gaseous IrMeCl2, name: dichloro(methyl)iridium
functional: PBE0-D3(BJ)//ωB97X-D3(BJ)
remark: the singlet is spin-contaminated, so the true gap is probably about twice this
electronic energy of the singlet relative to the triplet: 0.29 eV